We ran GGA-PBEsol on monoclinic Rb2AcLaSe4 in P2/m and found that its heat of formation is -1.8 eV per atom.

We ran MS1 on tetragonal Rh3CuTi4 in P4/mmm (remark: doubtful: it includes the strain energy of another functional's geometry) and found that its heat of formation is -0.7 eV per atom.

We ran rev-vdW-DF2 on tetragonal FeNi3Al4 in P4/mmm (+1.2% equibiaxial strain in (100)) and found that its DOS near EF (about ±0.2 eV) is 0.587 states/eV per atom, its strain energy is 2.584 meV/atom and its average in-plane normal stress (+ tensile, − compressive) is 2.974 GPa.

We ran GGA-PBEsol on Hf3ZrNb2N6 in P-6m2 and found that its single-crystal elastic constant C33 is 572.7 GPa, its single-crystal elastic constant C44 is 143.4 GPa, its ν_VRH is 0.257, its polycrystalline longitudinal elastic wave velocity vl is 6.837 km s⁻¹, its transverse acoustic velocity vT in polycrystalline form is 3.909 km s⁻¹ and its Debye temperature (elastic) is 579.3 K.

We ran r²SCAN on tetragonal Mg2AgGaTe4 in I-42m and found that its V/N is 32 A^3/atom.

We ran HSE06 on tetragonal CaPd2PSi in I4mm and found that its DOS near EF (about ±0.2 eV) is 0.320 states/eV per atom.

When Mn2Ru4Al3In3 in I4/mmm is calculated with HSE06, the heat of formation is -0.3 eV per atom.

When monoclinic Pb2O3 in P21/c (uniaxial [100] strain of +1%) is calculated with GGA-PBEsol (remark: without LO-TO splitting), the highest optical phonon frequency at Γ is 547 cm-1.

When TaSe2 in P-6m2 (-1% biaxial strain in the (0001) plane) is calculated with r²SCAN+D3(BJ), the DOS near EF (about ±0.4 eV) is 0.624 states/eV per atom, the strain energy is 3.136 meV/atom and the average in-plane normal stress (+ tensile, − compressive) is -2.334 GPa.

When cubic Ba2RuTlO6 in Fm-3m is calculated with HSE06 (remark: not the ground state), the crystal density is 7.848 g/cm^3, the average distance from each atom to its closest neighbor is 2.168 Å, the a-axis length is 8.302 Å and the mean Tl-site bond distance (CN = 6) is 2.209 Å.

When trigonal Ni2Ga2Sn in P-3m1 (-3% equibiaxial strain in (0001)) is calculated with CHGNet 0.3.0 (machine-learned potential) (remark: without LO-TO splitting), the highest optical phonon frequency at Γ is 186 cm-1.

We ran PET-OMAD-S+D3(BJ) (machine-learned potential) on tetragonal ordered In0.25Al0.25Ga0.5Sb in I-4 and found that its polycrystalline longitudinal elastic wave velocity vl is 3.926 km s⁻¹, its transverse acoustic velocity vT in polycrystalline form is 2.132 km s⁻¹ and its Debye temperature (elastic) is 230.4 K.

When B2 NiMn in Pm-3m (+3% uniaxial strain along [111]) is calculated with r²SCAN, the a-axis length is 2.942 Å, the crystal density is 7.417 g/cm^3, the average distance from each atom to its closest neighbor is 2.528 Å, the shortest bond length from Mn to its first coordination sphere is 2.528 Å, the maximum first-shell Mn–neighbour separation r_max is 2.607 Å and the mean ε_trans is -0.528 %. In the lab, unstrained NiMn (β, cubic, Pm-3m) shows a = 2.97 Å (powder, precipitate isolated from aged Fe-Ni-Mn martensite, X-ray diffraction).

When trigonal ordered PbSi0.5Ge0.5C in P3m1 is calculated with r²SCAN+rVV10, the DOS near EF (about ±0.4 eV) is 0.242 states/eV per atom.

When Pd2RhIn3 in P-3m1 is calculated with SevenNet-0 (machine-learned potential), the single-crystal elastic constant C44 is 16.13 GPa, the ν_VRH is 0.432, the polycrystalline longitudinal elastic wave velocity vl is 3.896 km s⁻¹, the transverse acoustic velocity vT in polycrystalline form is 1.347 km s⁻¹ and the Debye temperature (elastic) is 174.9 K.

We ran GGA-PBEsol on LiK2BiF6 in R-3 and found that its total (electronic + ionic) dielectric constant is 16.

We ran HSE06 on NbMo2Si6 in C222 (+2% biaxial strain in the (001) plane) and found that its V/N is 14 A^3/atom.

We ran MACE-MPA-0+D3(BJ) (machine-learned potential) on trigonal Mg2CdZn3Se6 in P3m1 and found that its incompressibility is 55 GPa.

We ran GGA-PBEsol on rhombohedral ordered Ga1.5Al1.5BP4 in R3m and found that its transverse acoustic velocity vT in polycrystalline form is 4.140 km s⁻¹ and its Debye temperature (elastic) is 522.0 K.

We ran PET-OMat-S (machine-learned potential) on ceria (CeO2) in Fm-3m (+2.4% uniaxial strain along [110]) and found that its strain energy is 3.508 meV/atom and its applied uniaxial stress (σ > 0 for tension) is 3.350 GPa.

We ran HISS on CuGa3As2Te2 in P-4m2 and found that its V/N is 25 A^3/atom.

When tetragonal Ga3Al2N2As3 in I-4m2 (using the Ga3Al2N2P3 cell parameters) is calculated with r²SCAN+SOC, the DOS near EF (about ±0.2 eV) is 0.050 states/eV per atom.

We ran DD-r²SCANH on cubic Ba3AsBr3 in Pm-3m (using the Sr3AsBr3 cell parameters) and found that its calculated minimum vertical band gap is 1.595 eV.

We ran GGA-PBEsol on rhombohedral ZnInF6 in R-3 (applied [0001]–[1-100] shear of +5.4%) and found that its DOS near EF (about ±0.2 eV) is 0.982 states/eV per atom, its strain energy is 4.234 meV/atom and its stress in shear is 1.802 GPa.

When xenotime-type ScPO4 is calculated with HSE06+BSE, the binding energy E_bind of the lowest momentum-direct exciton is 1.093 eV, the lowest bright exciton energy is 5.939 eV and the n at 589 nm including e–h interaction is 1.936.

When TiTaAl6 in P4/mmm is calculated with MS2 (remark: doubtful: it includes the strain energy of another functional's geometry), the heat of formation is -0.4 eV per atom.

We ran WC on tetragonal CrCoPd2 in P4/mmm and found that its DOS near EF (about ±0.2 eV) is 1.778 states/eV per atom, its average band velocity magnitude at EF is 2.199 10⁵ m/s, its spin polarization around the Fermi energy is -2.34 % and its highest spin magnetic moment among all atomic sites is 2.836 Bohr magnetons.

When monoclinic ordered Rb0.25K0.5Na0.25I in P2/m is calculated with r²SCAN, the total (electronic + ionic) dielectric constant is 7.

We ran SOGGA11 on tetragonal CaZrIr in P4/nmm and found that its heat of formation is -0.7 eV per atom.

We ran PET-OMAD-S (machine-learned potential) on monoclinic CaHfBi2 in C2/m and found that its V/N is 29 A^3/atom.

We ran PET-OMat-S (machine-learned potential) on LaPd2SbAs in Cmcm (remark: without LO-TO splitting) and found that its highest optical phonon frequency at Γ is 212 cm-1.

We ran WC on trigonal ordered TaZr0.5Ti0.5N2 in P3m1 and found that its DOS near EF (about ±0.2 eV) is 0.360 states/eV per atom.